Simulation summary

formula, space group, case, theory, theoretical Eg [eV], observed
HgCr2S4, Fd-3m, on the r2SCAN structure, G0W0@r²SCAN with spin-orbit coupling, 1.00, "optical gap = 1.4 eV (spinel, 298 K)"